compound	functional	F-H distance in the transition state (breaking bond) [Å]	H-O distance in the transition state (forming bond) [Å]	magnitude of the transition state's imaginary frequency (rigid slab) [cm-1]	net Bader charge on the adsorbate in the transition state [e]	zero-point correction to the forward barrier [eV]
reaction HF* + O* → OH* + F* on Al/Cu-terminated η2-CuAl(001) (axes b < c < a)	rev-vdW-DF2	0.97	2.66	307	-1.77	0.01